Within DFT (LDA), cubic hafnia (remark: doubtful: it includes the strain energy of another functional's geometry) is found to have an energy relative to the P21/c structure of 58.97 meV/atom.